Computed values

## monoclinic hafnium oxide, Li_i-In_Hf
HSE results
remark: some electrons of In_Hf–Li_i(-2) may be the host's own; some electrons of Li_i(-1) may be the host's own
association energy (In_Hf^1- + Li_i^1- ⇌ (In_Hf–Li_i)^2-, energy cost of separating the pair): 0.28 eV

## Zn4SeS3 (P-43m), Mn on Zn's site
r²SCAN with HSE06 band edges results
unpaired electron count at charge +1: 4
unpaired electron count at charge 0: 5

## GeSe1.5S0.5 (I-42d), random alloy
HSE results
calculated band gap E_g: 2.55 eV

## Nb3GaC (#63), isolated Bi impurity
r²SCAN results
remark: it replaces Ga; with a chemical potential of -1.14 eV for the replaced atom
enthalpy of solution from the pure element: 1.04 eV

## Ba7SnBi2O2 (103) (#139), top layer Sn, then Ba
r²SCAN+rVV10 results
WF: 2.38 eV

## CaLa2O4 (Pnma), (001) surface, ending in O over O and Ca, from the bulk band edges
r²SCAN results
electron affinity χ: 1.81 eV

## U2Co2In (100) (#127), top layer U, then Co
r²SCAN results
shift of the outer U atoms toward the vacuum, relative to the slab midplane: -0.09 angstrom

## Na3Ag3W2O6F6 (#148), Ni_W center
r²SCAN with HSE06 band edges results
unpaired electron count at charge +2: 0.00
unpaired electron count at charge +1: 1
unpaired electron count at charge 0: 2
unpaired electron count at charge -1: 1
unpaired electron count at charge -2: 0.00
unpaired electron count at charge -4: 2